Computed values

Crystal	Symmetry	Method	Result
Cu₃TaSe₂S₂	F-43m, No. 216	r2SCAN meta-GGA	calculated density 5.68 g/cc; decomposition energy (negative if stable) 2 meV per atom; E_coh 4.47 eV/atom
Ni₉Si₂As	Cmmm, No. 65	r2SCAN meta-GGA	magnetic moment 0.00 μB/atom